Q: What does rMS-RPBEl give for a (010)-oriented surface of Nb-W compound NbW (Cmmm) (film 6.8 angstroms in thickness)?
A: The electron work function is 4.56 eV.

Q: What does HISS give for the (100) surface of V5Pd (C2/m) (13.3 Å film)?
A: The electron work function is 3.90 eV.

Q: What does DFT-PBEsol give for the (11-20) surface of SrIrNiZn (R3m) (8.4 Å film)?
A: The electron work function is 3.95 eV.

Q: What does v2-sregTM give for the (100) surface of IrAl3 (P42/mnm) (9.8 Å film)?
A: The electron work function is 4.54 eV.

Task: estimate the rVV10 result for a 2D sheet of cobalt platinum selenide (CoPtSe4) (P2/m) (2-layer).
Answer: electron work function 5.57 eV

Q: What does BEEF-vdW give for a (11-20)-oriented surface of indium copper cobalt antimonide (In3Cu2Co2Sb3) (P3m1) (film 6.2 angstroms in thickness)?
A: The electron work function is 4.32 eV.

Task: estimate the DFT-r2SCAN result for a (001)-oriented surface of Fe-Ir compound Fe2Ir (Cmcm) (film 4.0 angstroms in thickness) (remark: not the ground state).
Answer: electron work function 4.88 eV

Q: What does DFT-PBEsol give for a (100)-oriented surface of La-Ru-Zn compound La2RuZn4 (P4/nmm) (film 10.6 angstroms in thickness)?
A: The electron work function is 3.84 eV.

Task: estimate the DFT-r2SCAN result for a (010)-oriented surface of Ni-Cu-Al compound NiCuAl (Cmcm) (film 11.7 angstroms in thickness).
Answer: electron work function 4.74 eV

Q: What does DFT-HSE06 give for a (11-20)-oriented surface of Be-Hf compound Be2Hf (P6/mmm) (film 3.8 angstroms in thickness)?
A: The electron work function is 4.24 eV.

Task: estimate the r2SCAN+rVV10 result for a (11-20)-oriented surface of Ag-Cu-Al compound Ag2CuAl2 (R3m) (film 4.3 angstroms in thickness).
Answer: electron work function 4.25 eV

Q: What does DFT-HSE06 give for a (010)-oriented surface of Ru-Ni compound Ru4Ni (Immm) (film 5.5 angstroms in thickness)?
A: The electron work function is 4.94 eV.

Task: estimate the r2SCAN+rVV10 result for a (11-20)-oriented surface of Co-Pt-Ni compound CoPt2Ni (R-3m) (film 12.0 angstroms in thickness).
Answer: electron work function 4.84 eV

Task: estimate the DFT-r2SCAN result for a (10-10)-oriented surface of lanthanum copper germanide (LaCu3Ge2) (P63/mmc) (film 3.5 angstroms in thickness).
Answer: electron work function 3.79 eV

Task: estimate the r2SCAN+SOC result for a (100)-oriented surface of Np (P4/nmm) (film 6.8 angstroms in thickness).
Answer: electron work function 3.61 eV

Task: estimate the DFT (LDA) result for a (010)-oriented surface of SnSi8C (Cm) (film 5.6 angstroms in thickness).
Answer: electron work function 4.80 eV